non-crystalline HfO2 carrying 6.7 OH per nm² of surface, surface O atom (bonded to H and Hf, and to Ta of the adsorbate; donating an H bond to O; 1.5 Å below the adsorbate-free surface's top heavy atom) beside intact adsorbed TaF5, at a coverage of 0.84/nm² by PBEsol ΔSCF on r²SCAN+rVV10 geometries (remark: its lab check passed, but had no case like this; one small patch, and a learned potential made the glass) => core-level O 1s binding energy (from the vacuum level of the adsorbate-free surface, calibrated to one measured line) 536.25 eV, core-level O 1s binding-energy shift (relative to the substrate's own line) 1.74 eV
trimethylsilylated α-cristobalite SiO2(101) (2.4 OSiMe3/nm², 2.4 OH/nm²), surface O atom (bonded to H and Si, and to In of the adsorbate; 3.4 Å below the adsorbate-free surface's top heavy atom) beside intact adsorbed InCl3, at a coverage of 0.61/nm² by HSE06 ΔSCF on r²SCAN+rVV10 geometries (remark: its lab check passed, but had no case like this; one of several forms of this termination) => core-level O 1s binding energy (from the vacuum level of the adsorbate-free surface, calibrated to one measured line) 539.01 eV, core-level O 1s binding-energy shift (relative to the substrate's own line) 1.78 eV
hydroxylated monoclinic ZrO2(001), with 7.5 bridging OH per nm², surface O atom (bonded to H and 2 Zr; accepting an H bond from O, donating an H bond to O; 0.2 Å below the adsorbate-free surface's top heavy atom) beside reacted acetic acid (split into C2H3O2 (on Zr) and H (on O)), coverage 0.93 per nm² by HSE06 ΔSCF on r²SCAN+rVV10 geometries (remark: its lab check passed, but had no case like this; other products may be lower) => core-level O 1s binding energy (from the vacuum level of the adsorbate-free surface, calibrated to one measured line) 536.20 eV, core-level O 1s binding-energy shift (relative to the substrate's own line) 1.15 eV